{"formula": "trigonal In4Al2N3As3", "sg": "No. 156", "xc": "SevenNet-l3i5 (machine-learned potential)", "E_form [eV atom⁻¹]": 0.0}
{"formula": "cubic MgZnAl4O8", "sg": "No. 216", "xc": "SevenNet-0 (machine-learned potential)", "E_form [eV atom⁻¹]": -2.8}